Relaxed structures from a DFT study of RhF6 adsorbed on Al/Rh-terminated RhAl(110) precovered with 5.9 CH3 per nm²

They can include metastable forms and reference structures, such as a clean host or a free molecule. Learned potentials proposed many of the starting structures, and made any amorphous part.

A slab (Al32C6F6H18Rh33), relaxed in rev-vdW-DF2 with the first 32 atoms held:
95
Lattice="10.3569 0 0 -3.4523 9.7646 0 0 0 25" pbc="T T F"
Rh 0.863 1.221 6
Al 3.452 1.221 6
Rh 6.042 1.221 6
Al 8.631 1.221 6
Al 0 3.662 6
Rh 2.589 3.662 6
Al 5.178 3.662 6
Rh 7.768 3.662 6
Rh -0.863 6.103 6
Al 1.726 6.103 6
Rh 4.315 6.103 6
Al 6.905 6.103 6
Al -1.726 8.544 6
Rh 0.863 8.544 6
Al 3.452 8.544 6
Rh 6.042 8.544 6
Al 0 0 8.114
Rh 2.589 0 8.114
Al 5.178 0 8.114
Rh 7.768 0 8.114
Rh -0.863 2.441 8.114
Al 1.726 2.441 8.114
Rh 4.315 2.441 8.114
Al 6.905 2.441 8.114
Al -1.726 4.882 8.114
Rh 0.863 4.882 8.114
Al 3.452 4.882 8.114
Rh 6.042 4.882 8.114
Rh -2.589 7.324 8.114
Al 0 7.324 8.114
Rh 2.589 7.324 8.114
Al 5.179 7.324 8.114
Rh 0.862 1.208 10.197
Al 3.457 1.227 10.208
Rh 6.044 1.228 10.199
Al 8.64 1.228 10.213
Al -0.005 3.675 10.2
Rh 2.595 3.676 10.208
Rh 7.737 3.665 10.186
Rh -0.877 6.114 10.181
Al 1.704 6.082 10.247
Rh 0.862 8.549 10.176
Al 3.455 8.512 10.224
Rh 6.064 8.521 10.196
Al -1.717 8.568 10.243
Al 5.167 3.669 10.278
Rh 4.321 6.098 10.276
Al 6.898 6.109 10.27
Rh 4.334 9.752 12.142
Rh 2.6 0.094 12.232
Rh 4.253 2.404 12.235
Rh 9.453 2.531 12.17
Rh 0.73 4.833 12.261
Rh 6.081 4.932 12.34
Rh 2.479 7.253 12.255
Rh -2.522 7.43 12.308
Al 1.737 9.744 12.345
Al 1.687 2.472 12.35
Al 8.549 4.937 12.401
Al -0.019 7.331 12.422
Al 6.891 2.428 12.461
Al 3.407 4.862 12.516
Al 5.207 7.37 12.536
Al 0.021 0.036 12.564
C 4.098 0.717 14.052
F 6.933 1.705 14.075
C 0.576 3.277 14.077
C 1.351 7.165 14.212
F 4.756 7.724 14.214
F 10.213 0.394 14.3
C 7.145 4.716 14.272
H 4.174 1.75 14.443
H -0.374 2.8 14.404
H 3.155 0.305 14.465
C 3.903 4.53 14.5
H 8.231 4.814 14.513
C -2.148 7.625 14.452
H 4.928 0.186 14.572
H 1.364 2.653 14.551
H 0.621 4.249 14.597
H 0.481 7.738 14.591
H 2.224 7.716 14.613
H 6.872 3.751 14.716
H 1.311 6.179 14.686
H 4.653 3.788 14.793
H 6.668 5.545 14.806
H -1.531 6.806 14.844
H -1.702 8.577 14.764
H 2.936 4.23 14.934
H 4.19 5.506 14.917
H 7.212 7.581 14.906
Rh 8.266 0.039 15.046
F 3.082 9.395 15.736
F 8.538 1.649 15.988
F 5.763 8.739 16.262

A slab (Al32C6F6H18Rh33), relaxed in rev-vdW-DF2 with the first 32 atoms held:
95
Lattice="10.3569 0 0 -3.4523 9.7646 0 0 0 25" pbc="T T F"
Rh 0.863 1.221 6
Al 3.452 1.221 6
Rh 6.042 1.221 6
Al 8.631 1.221 6
Al 0 3.662 6
Rh 2.589 3.662 6
Al 5.178 3.662 6
Rh 7.768 3.662 6
Rh -0.863 6.103 6
Al 1.726 6.103 6
Rh 4.315 6.103 6
Al 6.905 6.103 6
Al -1.726 8.544 6
Rh 0.863 8.544 6
Al 3.452 8.544 6
Rh 6.042 8.544 6
Al 0 0 8.114
Rh 2.589 0 8.114
Al 5.178 0 8.114
Rh 7.768 0 8.114
Rh -0.863 2.441 8.114
Al 1.726 2.441 8.114
Rh 4.315 2.441 8.114
Al 6.905 2.441 8.114
Al -1.726 4.882 8.114
Rh 0.863 4.882 8.114
Al 3.452 4.882 8.114
Rh 6.042 4.882 8.114
Rh -2.589 7.324 8.114
Al 0 7.324 8.114
Rh 2.589 7.324 8.114
Al 5.179 7.324 8.114
Rh 0.865 1.208 10.197
Al 3.457 1.218 10.193
Rh 6.051 1.222 10.193
Al 8.639 1.227 10.208
Al -0.003 3.674 10.205
Rh 2.595 3.67 10.185
Rh 7.714 3.694 10.227
Rh -0.873 6.109 10.191
Al 1.699 6.083 10.242
Rh 0.861 8.544 10.175
Al 3.452 8.514 10.224
Rh 6.065 8.517 10.199
Al -1.717 8.567 10.241
Al 5.174 3.664 10.272
Rh 4.331 6.101 10.264
Al 6.888 6.106 10.305
Rh 4.333 9.749 12.139
Rh 2.612 0.097 12.226
Rh 4.245 2.398 12.205
Rh 9.462 2.504 12.152
Rh 0.757 4.813 12.278
Rh 2.485 7.242 12.251
Rh -2.52 7.432 12.31
Al 1.735 9.736 12.346
Al 1.705 2.48 12.373
Al 3.434 4.862 12.375
Al 8.549 4.93 12.397
Al -0.012 7.323 12.43
Al 6.886 2.404 12.457
Rh 6.001 4.861 12.481
Al 5.216 7.373 12.531
Al 0.032 0.04 12.562
C 4.103 0.734 14.055
F 6.937 1.697 14.08
C 0.709 3.369 14.144
C 1.372 7.197 14.22
F 4.768 7.774 14.203
F -0.141 0.446 14.289
C 7.326 4.659 14.297
C 4.52 4.758 14.293
H 4.186 1.785 14.398
H 8.441 4.703 14.41
H 3.41 4.785 14.442
H 3.164 0.347 14.496
H -0.229 2.887 14.478
C -2.139 7.642 14.453
H 4.936 0.223 14.587
H 1.515 2.734 14.575
H 0.499 7.769 14.594
H 2.239 7.758 14.619
H 0.787 4.326 14.685
H 1.333 6.217 14.708
H 7.076 3.71 14.782
H 4.845 3.833 14.78
H 4.863 5.636 14.85
H -1.69 8.595 14.757
H 6.968 5.508 14.883
H -1.521 6.825 14.852
H 7.222 7.607 14.913
Rh 8.275 0.075 15.05
F 3.1 9.415 15.754
F 8.541 1.686 15.994
F 5.785 8.773 16.255

A slab (Al32C6F6H18Rh33, net moment 1.4 μB), relaxed in rev-vdW-DF2 with the first 32 atoms held:
95
Lattice="10.3569 0 0 -3.4523 9.7646 0 0 0 25" pbc="T T F"
Rh 0.863 1.221 6
Al 3.452 1.221 6
Rh 6.042 1.221 6
Al 8.631 1.221 6
Al 0 3.662 6
Rh 2.589 3.662 6
Al 5.178 3.662 6
Rh 7.768 3.662 6
Rh -0.863 6.103 6
Al 1.726 6.103 6
Rh 4.315 6.103 6
Al 6.905 6.103 6
Al -1.726 8.544 6
Rh 0.863 8.544 6
Al 3.452 8.544 6
Rh 6.042 8.544 6
Al 0 0 8.114
Rh 2.589 0 8.114
Al 5.178 0 8.114
Rh 7.768 0 8.114
Rh -0.863 2.441 8.114
Al 1.726 2.441 8.114
Rh 4.315 2.441 8.114
Al 6.905 2.441 8.114
Al -1.726 4.882 8.114
Rh 0.863 4.882 8.114
Al 3.452 4.882 8.114
Rh 6.042 4.882 8.114
Rh -2.589 7.324 8.114
Al 0 7.324 8.114
Rh 2.589 7.324 8.114
Al 5.179 7.324 8.114
Rh 0.862 1.227 10.195
Rh 6.033 1.222 10.171
Al 8.603 1.198 10.232
Rh 2.614 3.635 10.242
Al 5.183 3.67 10.248
Rh 7.772 3.661 10.192
Rh -0.886 6.115 10.238
Al 1.741 6.104 10.232
Rh 4.338 6.075 10.171
Al 6.931 6.106 10.245
Al 3.454 8.547 10.189
Al -1.723 8.551 10.241
Rh 0.841 8.552 10.205
Rh 6.042 8.563 10.173
Al 3.451 1.239 10.251
Al -0.015 3.642 10.265
Rh 0.869 4.877 12.165
Rh 2.722 7.335 12.162
Rh 4.26 9.68 12.231
Rh 2.614 0.036 12.302
Rh 9.386 2.3 12.296
Rh 4.378 2.487 12.277
Rh 6.103 4.927 12.306
Al 5.25 7.296 12.307
Rh -2.56 7.366 12.26
Al 5.15 0.003 12.381
Al 6.871 2.446 12.402
Al -3.44 9.736 12.395
Al 0.012 7.345 12.486
Al 1.71 2.424 12.56
Al -1.71 4.843 12.689
Al 3.497 4.915 12.701
C 2.826 8.859 14.049
F 0.529 6.971 14.118
F 1.702 3.055 14.189
C 6.896 8.194 14.153
C 5.311 2.209 14.251
H 2.854 7.782 14.325
C 9.161 1.918 14.443
F -1.377 4.967 14.393
F 3.214 5.266 14.385
C 2.56 0.178 14.47
H 6.386 2.295 14.527
C 6.248 5.091 14.475
H 5.958 7.734 14.515
H 6.796 9.255 14.472
H 1.925 9.227 14.574
H 3.686 9.328 14.557
H 8.624 1.006 14.737
H 4.994 1.264 14.695
H 3.203 0.983 14.831
H 4.809 3.032 14.772
H 6.88 5.919 14.787
H -2.627 7.8 14.752
H 1.559 0.408 14.852
H -0.187 1.897 14.875
H 8.643 2.783 14.876
H 6.703 4.186 14.885
H 5.236 5.207 14.873
H -0.569 8.977 14.88
Rh 0.824 4.959 15.145
F 0.219 6.201 16.429
F 0.908 3.601 16.451

A slab (Al32C6F6H18Rh33), relaxed in rev-vdW-DF2 with the first 32 atoms held:
95
Lattice="10.3569 0 0 -3.4523 9.7646 0 0 0 25" pbc="T T F"
Rh 0.863 1.221 6
Al 3.452 1.221 6
Rh 6.042 1.221 6
Al 8.631 1.221 6
Al 0 3.662 6
Rh 2.589 3.662 6
Al 5.178 3.662 6
Rh 7.768 3.662 6
Rh -0.863 6.103 6
Al 1.726 6.103 6
Rh 4.315 6.103 6
Al 6.905 6.103 6
Al -1.726 8.544 6
Rh 0.863 8.544 6
Al 3.452 8.544 6
Rh 6.042 8.544 6
Al 0 0 8.114
Rh 2.589 0 8.114
Al 5.178 0 8.114
Rh 7.768 0 8.114
Rh -0.863 2.441 8.114
Al 1.726 2.441 8.114
Rh 4.315 2.441 8.114
Al 6.905 2.441 8.114
Al -1.726 4.882 8.114
Rh 0.863 4.882 8.114
Al 3.452 4.882 8.114
Rh 6.042 4.882 8.114
Rh -2.589 7.324 8.114
Al 0 7.324 8.114
Rh 2.589 7.324 8.114
Al 5.179 7.324 8.114
Rh 0.855 1.197 10.198
Al 3.46 1.229 10.231
Al 8.638 1.233 10.235
Al -0.012 3.672 10.195
Rh 2.601 3.659 10.172
Rh 7.743 3.669 10.193
Rh -0.885 6.117 10.177
Al 1.715 6.088 10.216
Rh 4.337 6.103 10.212
Rh 0.87 8.547 10.184
Al 3.468 8.513 10.241
Rh 6.071 8.52 10.213
Rh 6.013 1.249 10.255
Al 5.175 3.66 10.282
Al 6.909 6.117 10.268
Al -1.714 8.566 10.255
Rh -0.794 2.518 12.213
Rh 0.854 4.819 12.191
Rh 2.529 7.189 12.244
Rh 4.37 9.743 12.166
Rh 2.64 0.084 12.254
Al 1.728 2.44 12.287
Rh 6.081 4.895 12.336
Rh -2.489 7.382 12.324
Al 1.793 9.701 12.342
Rh 4.284 2.482 12.364
Al 3.473 4.843 12.372
Al 8.607 4.913 12.415
Al 0.024 7.31 12.393
Al 6.929 2.463 12.511
Al 0.053 0.016 12.626
Al 5.228 7.313 12.605
C 4.156 0.44 14.076
F 7.001 1.726 14.11
C -0.747 3.937 14.099
C 3.476 3.477 14.231
C 1.389 7.026 14.198
F 4.777 7.718 14.266
H 3.173 0.061 14.43
F -0.103 0.409 14.356
H 3.223 4.546 14.434
H -0.894 2.913 14.506
H 0.204 4.304 14.514
C 6.252 4.845 14.501
C -2.176 7.533 14.477
H 1.476 9.547 14.531
H 4.331 1.391 14.579
H 2.597 2.925 14.606
H -1.544 4.518 14.603
H 1.352 6.018 14.627
H 0.485 7.548 14.575
H 2.23 7.571 14.664
H -1.694 8.465 14.795
H 4.335 3.283 14.882
H 6.347 3.823 14.885
H 5.341 5.315 14.894
H 7.09 5.442 14.864
H -1.584 6.692 14.866
H 7.184 7.519 14.933
Rh 8.299 0.013 15.098
F 3.115 9.351 15.772
F 8.548 1.602 16.077
F 5.796 8.709 16.309

A slab (Al32C6F6H18Rh33), relaxed in rev-vdW-DF2 with the first 32 atoms held:
95
Lattice="10.3569 0 0 -3.4523 9.7646 0 0 0 25" pbc="T T F"
Rh 0.863 1.221 6
Al 3.452 1.221 6
Rh 6.042 1.221 6
Al 8.631 1.221 6
Al 0 3.662 6
Rh 2.589 3.662 6
Al 5.178 3.662 6
Rh 7.768 3.662 6
Rh -0.863 6.103 6
Al 1.726 6.103 6
Rh 4.315 6.103 6
Al 6.905 6.103 6
Al -1.726 8.544 6
Rh 0.863 8.544 6
Al 3.452 8.544 6
Rh 6.042 8.544 6
Al 0 0 8.114
Rh 2.589 0 8.114
Al 5.178 0 8.114
Rh 7.768 0 8.114
Rh -0.863 2.441 8.114
Al 1.726 2.441 8.114
Rh 4.315 2.441 8.114
Al 6.905 2.441 8.114
Al -1.726 4.882 8.114
Rh 0.863 4.882 8.114
Al 3.452 4.882 8.114
Rh 6.042 4.882 8.114
Rh -2.589 7.324 8.114
Al 0 7.324 8.114
Rh 2.589 7.324 8.114
Al 5.179 7.324 8.114
Rh 0.847 1.211 10.214
Al 3.432 1.229 10.215
Rh 6.06 1.212 10.196
Al 8.656 1.239 10.246
Al 5.165 3.645 10.231
Al 0.023 3.668 10.241
Rh 2.6 3.658 10.183
Rh 7.745 3.679 10.206
Rh -0.877 6.103 10.192
Al 1.721 6.094 10.209
Rh 4.311 6.136 10.204
Rh 0.852 8.547 10.172
Al 3.458 8.521 10.229
Rh 6.071 8.518 10.21
Al 6.896 6.092 10.253
Al -1.728 8.568 10.255
Rh 2.594 0.102 12.249
Rh 4.252 2.396 12.208
Rh -0.766 2.505 12.227
Rh 0.946 4.88 12.2
Rh 2.506 7.235 12.232
Rh 4.349 9.743 12.164
Rh 5.99 4.778 12.261
Rh -2.554 7.316 12.297
Al 1.761 9.711 12.316
Al 3.504 4.843 12.404
Al -0.033 7.344 12.371
Al 6.911 2.412 12.485
Al 8.6 4.885 12.455
Al 5.223 7.294 12.494
Al 0.045 0.024 12.613
Al 1.75 2.528 13.012
C 4.118 0.603 14.001
F 6.928 1.743 14.109
C 1.229 6.958 14.132
F 4.676 7.632 14.143
C -1.235 3.848 14.196
C 5.061 4.691 14.284
F 10.189 0.235 14.37
H 4.253 1.638 14.37
H 9.304 2.78 14.444
H 4.934 0.039 14.515
H 3.167 0.243 14.452
C -2.331 7.232 14.459
H 4.037 5.003 14.586
H 1.15 5.944 14.551
H 2.123 7.442 14.574
H 0.38 7.536 14.556
H 5.229 3.7 14.723
H 8.15 4.043 14.682
H -0.452 4.409 14.72
H 5.716 5.431 14.767
H -1.768 6.368 14.834
H -1.846 8.15 14.817
H 7.015 7.215 14.883
C 1.802 2.797 15.007
Rh 4.759 9.649 15.048
H 1.551 3.832 15.288
H 2.792 2.591 15.439
H 1.071 2.135 15.497
F 2.997 9.245 15.659
F 8.466 1.422 16.095
F 5.642 8.511 16.244

A slab (Al32C6F6H18Rh33), relaxed in rev-vdW-DF2 with the first 32 atoms held:
95
Lattice="10.3569 0 0 -3.4523 9.7646 0 0 0 25" pbc="T T F"
Rh 0.863 1.221 6
Al 3.452 1.221 6
Rh 6.042 1.221 6
Al 8.631 1.221 6
Al 0 3.662 6
Rh 2.589 3.662 6
Al 5.178 3.662 6
Rh 7.768 3.662 6
Rh -0.863 6.103 6
Al 1.726 6.103 6
Rh 4.315 6.103 6
Al 6.905 6.103 6
Al -1.726 8.544 6
Rh 0.863 8.544 6
Al 3.452 8.544 6
Rh 6.042 8.544 6
Al 0 0 8.114
Rh 2.589 0 8.114
Al 5.178 0 8.114
Rh 7.768 0 8.114
Rh -0.863 2.441 8.114
Al 1.726 2.441 8.114
Rh 4.315 2.441 8.114
Al 6.905 2.441 8.114
Al -1.726 4.882 8.114
Rh 0.863 4.882 8.114
Al 3.452 4.882 8.114
Rh 6.042 4.882 8.114
Rh -2.589 7.324 8.114
Al 0 7.324 8.114
Rh 2.589 7.324 8.114
Al 5.179 7.324 8.114
Rh 0.853 1.237 10.231
Rh 6.074 1.201 10.184
Rh 2.616 3.634 10.212
Al -0.003 3.659 10.217
Al 5.19 3.681 10.234
Rh 7.741 3.654 10.176
Rh -0.856 6.113 10.172
Al 1.716 6.106 10.213
Rh 4.303 6.105 10.168
Al 6.918 6.117 10.21
Rh 0.872 8.534 10.169
Rh 6.023 8.549 10.192
Al 3.452 1.218 10.264
Al 8.662 1.192 10.328
Al 3.453 8.536 10.253
Al -1.734 8.573 10.303
Rh 0.851 4.898 12.162
Rh 6.096 4.995 12.238
Rh -2.504 7.227 12.198
Rh 2.504 7.273 12.247
Rh 9.436 2.549 12.334
Rh 4.386 2.555 12.257
Al 5.181 7.374 12.309
Rh -0.721 9.728 12.26
Al 1.726 9.73 12.301
Rh 7.684 0.009 12.39
Al 6.847 2.478 12.397
Al -1.721 4.87 12.369
Al 3.478 4.916 12.352
Al 1.642 2.392 12.462
Al -0.022 7.265 12.949
Al 9.502 0.701 13.946
F -3.012 9.257 13.914
C 2.742 5.801 14.146
C 6.078 6.396 14.096
F 1.974 2.511 14.203
C 5.413 2.573 14.24
C -1.241 3.63 14.301
H -1.635 4.671 14.422
H 6.989 6.909 14.45
F 3.377 0.088 14.539
H 1.857 5.261 14.513
H 5.226 6.957 14.531
H 6.444 2.312 14.56
H 3.618 5.301 14.603
H 6.047 5.417 14.605
H 2.712 6.809 14.594
H 3.38 8.907 14.628
H 4.78 1.772 14.659
H 5.182 3.52 14.739
C 4.269 9.541 14.695
H -0.271 3.643 14.81
H 8.41 3.054 14.918
C -0.188 6.991 14.924
H -0.047 5.943 15.225
H 7.431 0.643 15.312
Rh 1.653 0.699 15.267
H -1.162 7.337 15.301
H 4.997 8.952 15.286
H 0.569 7.605 15.436
F -0.368 1.229 15.582
F -2.11 8.944 16.357
F 2.539 1.723 16.586

A slab (Al32C6H18Rh32), relaxed in rev-vdW-DF2 with the first 32 atoms held:
88
Lattice="10.3569 0 0 -3.4523 9.7646 0 0 0 25" pbc="T T F"
Rh 0.863 1.221 6
Al 3.452 1.221 6
Rh 6.042 1.221 6
Al 8.631 1.221 6
Al 0 3.662 6
Rh 2.589 3.662 6
Al 5.178 3.662 6
Rh 7.768 3.662 6
Rh -0.863 6.103 6
Al 1.726 6.103 6
Rh 4.315 6.103 6
Al 6.905 6.103 6
Al -1.726 8.544 6
Rh 0.863 8.544 6
Al 3.452 8.544 6
Rh 6.042 8.544 6
Al 0 0 8.114
Rh 2.589 0 8.114
Al 5.178 0 8.114
Rh 7.768 0 8.114
Rh -0.863 2.441 8.114
Al 1.726 2.441 8.114
Rh 4.315 2.441 8.114
Al 6.905 2.441 8.114
Al -1.726 4.882 8.114
Rh 0.863 4.882 8.114
Al 3.452 4.882 8.114
Rh 6.042 4.882 8.114
Rh -2.589 7.324 8.114
Al 0 7.324 8.114
Rh 2.589 7.324 8.114
Al 5.179 7.324 8.114
Rh 0.897 1.206 10.204
Rh 6.005 1.245 10.188
Al 0 3.656 10.232
Rh 2.587 3.654 10.199
Rh 7.768 3.655 10.186
Rh -0.884 6.121 10.197
Rh 4.318 6.101 10.19
Rh 0.888 8.526 10.186
Rh 6.038 8.551 10.179
Al 3.454 1.211 10.275
Al 8.633 1.231 10.255
Al 5.176 3.667 10.272
Al 1.718 6.092 10.287
Al 6.894 6.107 10.26
Al -1.721 8.545 10.26
Al 3.455 8.556 10.256
Rh 7.759 0.027 12.247
Rh -0.868 2.511 12.285
Rh 0.769 4.856 12.292
Al 3.436 4.893 12.342
Rh 6.017 4.911 12.33
Rh 7.754 7.341 12.329
Rh -0.874 9.744 12.331
Al 10.334 0.017 12.364
Al 1.745 2.42 12.422
Rh 4.311 2.448 12.37
Al 6.918 2.462 12.392
Al 8.556 4.915 12.351
Al 0.017 7.329 12.379
Rh 2.616 7.338 12.382
Al 5.18 7.343 12.373
Al 1.71 9.757 12.372
C 0.602 3.234 14.126
C 6.708 4.526 14.382
C 7.122 7.785 14.386
C -0.301 9.236 14.389
C 4.001 2.725 14.501
H -0.363 2.821 14.491
H 0.659 4.277 14.509
C 2.694 7.365 14.562
H 1.387 2.673 14.662
H 6.812 3.476 14.702
H 7.624 5.046 14.707
H 6.169 7.343 14.721
H -0.296 8.177 14.697
H 7.105 8.842 14.698
H 3.697 3.731 14.829
H 0.639 9.678 14.752
H 3.286 1.997 14.9
H 4.982 2.515 14.943
H 5.866 4.963 14.938
H 3.481 6.69 14.927
H -2.426 7.289 14.941
H 2.903 8.37 14.948
H -1.135 9.716 14.921
H 1.733 7.017 14.961
